DFT results

crystal & space group & system & theory & remark & result \\
\hline
Ba$_{2}$BiAlS$_{5}$ & Cmc2$_{1}$, orthorhombic & (130)-oriented surface, S-terminated, with 2 S and S beneath & r2SCAN+rVV10 & - & calculated gap at face 1.94 eV \\
aktashite (Cu$_{6}$Hg$_{3}$As$_{4}$S$_{12}$) & - & Li replacing Hg (Li$_{\mathrm{Hg}}$) & HSE & - & transition level above valence band (0/-1) 0.04 eV; transition level below conduction band (0/-1) 1.21 eV \\
Mg$_{2}$GaPN$_{4}$ & Pmn2$_{1}$, orthorhombic & (230)-oriented surface, terminated by MgGa (out of Mg$_{4}$Ga$_{2}$P$_{2}$N$_{4}$), with N, N, Mg$_{3}$GaP$_{2}$N$_{4}$ (out of Mg$_{4}$Ga$_{2}$P$_{2}$N$_{4}$) and N beneath, from the bulk band edges & HSE & - & ionization energy 5.01 eV \\
WN2 & Fd-3m & interstitial H, in the growth that favours it most & r2SCAN with HSE06 band edges & - & formation energy with Fermi level in mid gap -0.20 eV \\
Ba$_{2}$FeO$_{4}$ & P2$_{1}$/c, monoclinic & (001)-oriented surface, Ba-terminated, with O beneath, from the bulk band edges & r2SCAN+U & - & ionization energy 3.70 eV \\
cubic boron monoarsenide & F-43m, cubic & C–C defect pair (C$_{\mathrm{As}}$–C$_{\mathrm{As}}$) & HSE & - & metastable transition level above valence band (0/-1) 0.45 eV; metastable transition level below conduction band (0/-1) 1.37 eV; metastable transition level above valence band (-1/-2) 0.30 eV; metastable transition level below conduction band (-1/-2) 1.53 eV \\
LuGG garnet & - & Ga self-interstitial (Ga$_{\mathrm{i}}$), growth conditions most conducive to defect formation & r2SCAN with HSE06 band edges & - & formation energy with Fermi level at valence band top (charge +3) -5.58 eV; formation energy with Fermi level at valence band top (charge +1) 2.25 eV; formation energy with Fermi level at valence band top (charge 0) 7.43 eV \\
Ni2V2O7 & P21/c & (010) surface, ending in O (out of Ni2O5) over V, O, Ni2O4 (out of Ni2O5) and O & r2SCAN+U & - & outer atoms move out from slab middle (O) 0.33 Å \\
LaPS$_{4}$ & I4$_{1}$/acd, tetragonal & - & r2SCAN+rVV10 & - & energy above hull 0.0 meV/atom; cohesive energy 4.68 eV/atom; density 3.35 g/cm³ \\
LaNiSn & Pnma, orthorhombic & Mg at infinite dilution & r²SCAN & it replaces Ni; with a chemical potential of -0.09 eV for the replaced atom & heat of solution from its element 0.44 eV \\
Hg$_{2}$CdS$_{3}$ & Cc, monoclinic & (010)-oriented surface, Hg$_{2}$S$_{2}$-terminated, with HgCdS$_{2}$ beneath, from the bulk band edges & r2SCAN+rVV10 & - & ionization energy 6.04 eV \\
ordered CdSn$_{0.5}$Si$_{0.5}$As$_{2}$ & I-4, tetragonal & (001)-oriented surface, terminated by a half-occupied layer of CdSn, with 2 As beneath, from the bulk band edges & HSE & - & electron affinity 4.01 eV \\
rhombohedral barium titanium oxide & - & Ta replacing Ti (Ta$_{\mathrm{Ti}}$) & r2SCAN with HSE06 band edges & further charges may be stable & zero phonon line (hole capture at charge 0) 3.53 eV; relaxation energy (hole capture at charge 0) 0.50 eV; mean phonon energy (hole capture at charge 0) 74 meV; lower bound on the Huang Rhys factor (hole capture at charge 0) 6.7; classical barrier to nonradiative capture (hole capture at charge 0) 4.59 eV; emission peak if radiative (hole capture at charge 0) 3.03 eV \\
W$_{2}$MoSe$_{6}$ & P-6m2, hexagonal & Re replacing Mo (Re$_{\mathrm{Mo}}$) & r2SCAN+rVV10 with HSE06 band edges & - & zero phonon line (hole capture at charge 0) 0.98 eV; relaxation energy (hole capture at charge 0) 0.21 eV; mean phonon energy (hole capture at charge 0) 19 meV; lower bound on the Huang Rhys factor (hole capture at charge 0) 10.9; classical barrier to nonradiative capture (hole capture at charge 0) 0.74 eV; emission peak if radiative (hole capture at charge 0) 0.78 eV \\
Mg$_{2}$CdSe$_{3}$ & Cc, monoclinic & (101)-oriented surface, Mg$_{2}$CdSe$_{3}$-terminated, with Mg$_{2}$CdSe$_{3}$ beneath, from the bulk band edges & r2SCAN+rVV10 & - & electron affinity 3.95 eV \\
ThIn3 & Pm-3m & (111) surface, ending in ThIn3 over ThIn3 & r²SCAN & - & tensile surface stress averaged over directions 1.4 N/m \\
WCo$_{7}$ & P-6m2, hexagonal & Ir at infinite dilution & r²SCAN & it replaces W; with a chemical potential of 0.0 eV for the replaced atom & heat of solution from its element -1.05 eV \\
elemental silicon & - & H–Al defect pair (H$_{\mathrm{i}}$–Al$_{\mathrm{Si}}$) & r²SCAN & - & binding energy (positive if they attract) (Al_Si(-1) + H_i(+1) → Al_Si–H_i(0)) 1.01 eV \\
Ag$_{3}$NbS$_{4}$ & P-43m, cubic & F replacing S (F$_{\mathrm{S}}$), growth conditions most conducive to defect formation & r2SCAN+rVV10 with HSE06 band edges & - & formation energy with Fermi level at valence band top (charge +1) 0.94 eV; formation energy with Fermi level at valence band top (charge 0) 2.34 eV; formation energy with Fermi level at valence band top (charge -1) 4.19 eV \\
ordered In$_{0.25}$Al$_{0.75}$N & Cm, monoclinic & antisite N on the In sublattice (N$_{\mathrm{In}}$) & r2SCAN with HSE06 band edges & - & unpaired electrons (charge +2) 0.00; unpaired electrons (charge +1) 1; unpaired electrons (charge 0) 0.00; unpaired electrons (charge -1) 1 \\
Ti$_{6}$ZnBi & Pm-3, cubic & (110)-oriented surface, ZnBi-terminated, with 2 Ti beneath & r²SCAN & - & work function 4.15 eV \\
arsenic dioxide & P2$_{1}$/m, monoclinic & - & HSE & - & calculated layer band gap 5.19 eV \\
Fe$_{2}$O(SO$_{4}$)$_{2}$ & C2/m, monoclinic & (10-1)-oriented surface, O-terminated, with FeO$_{2}$ beneath & r2SCAN+U & - & surface energy 0.45 J/m² \\
Sc$_{6}$MnSb$_{2}$ & P-62m, hexagonal & (0001)-oriented surface, Sc$_{3}$Sb$_{2}$-terminated, with Sc$_{3}$Mn beneath & r²SCAN & - & work function 3.50 eV \\